Calculated properties

Crystal & Symmetry & Theory & Remark & Result \\
\hline
InSn(BF₄)F₂ & #5 & r2SCAN and r2SCAN+rVV10 & has imaginary modes & electronic dielectric constant 2.53; refractive index n 1.59; birefringence Δn 0.060; sub-gap reflectivity R 0.052; high-frequency polarizability α∞ 14.0 Å³ per formula unit; highest LO frequency of the IR-active modes 1128 cm⁻¹ \\
FeHfCl₆ & #15 & HSE06 & - & electronic dielectric constant 3.26; refractive index n 1.80; birefringence Δn 0.144; sub-gap reflectivity R 0.082; high-frequency polarizability α∞ 20.3 Å³ per formula unit \\
CuIrF₆ & #2 & HSE06 & - & electronic dielectric constant 2.92; refractive index n 1.71; birefringence Δn 0.062; sub-gap reflectivity R 0.068; high-frequency polarizability α∞ 9.05 Å³ per formula unit \\
sodium hexachlorotitanate(III) & #14 & HSE06 & - & electronic dielectric constant 2.82; refractive index n 1.68; birefringence Δn 0.017; sub-gap reflectivity R 0.064; high-frequency polarizability α∞ 20.7 Å³ per formula unit \\